{"formula": "OH-terminated amorphous SiO2 (4.1 OH nm⁻²)", "case": "band of the O-H stretch of hydrogen-bonded OH bonded to Si (the higher in wavenumber of 2 such; one mode per cell) at the reacting site before the step O-H* + O-SiCl3* → (O)2SiCl2* + HCl (earlier: SiCl4 binds at O-H and loses Cl as HCl), 1.5 nm² surface cell", "xc": "rev-vdW-DF2", "remark": "such values missed their lab check in r2SCAN+rVV10; one small patch, and a learned potential made the glass", "harmonic wavenumber [cm-1]": 3590}
{"formula": "clean Si(001)-2×1", "case": "band of the Si-O stretch of OH bonded to Si (mixed with the motion of the slab's own bonds; bend of OH bonded to Si; the higher in wavenumber of 2 such; one mode per cell) at the reacting site after the step H2O(g) → OH* + H* (at the two atoms of one dimer (bare Si and bare Si)), 2.4 nm² cell", "xc": "rev-vdW-DF2", "remark": "the product may have lower forms", "harmonic wavenumber [cm-1]": 856}